DFT results

Q: What does DFT (r2SCAN) give for CsEuF3 (Pm-3m, no. 221)?
A: The shear modulus is 20.9 GPa, the E-modulus is 54.5 GPa, the Poisson's ratio ν is 0.30, the calculated density is 5.20 g/cc, the modulus of hydrostatic compression is 46.1 GPa and the universal anisotropy factor AU is 2.0.